{"compound": "adatom of H on free-standing monolayer MoS2 (2H) under 2% biaxial compression", "method": "rev-vdW-DF2", "remark": "not checked against measurements", "binding energy of the free neutral atom to the sheet (positive if bound) [eV]": 0.76}
{"compound": "a-InGaZnO4 (cooling rate 270 K/ps)", "system": "10 O atoms (those within 4 Å of the defect) at an O vacancy (charge 0; the missing O was bonded to 1 In and 2 Ga; nearest metals Ga at 1.4 Å, Ga at 1.5 Å, In at 2.3 Å, In at 3.3 Å and In at 3.7 Å)", "method": "DFT (r2SCAN)", "remark": "not checked against measurements; a learned potential made the glass; includes a lasting rearrangement of the glass", "mean initial-state O 1s binding-energy shift (relative to the same atoms without the defect) [eV]": 0.21}